Crystal	Symmetry	System	Functional	Distance from the Pt atom to its nearest neighbour, Te (charge 0) [Å]
rhombohedral Sb2Te3	R-3m	interstitial Pt	HSE06	2.55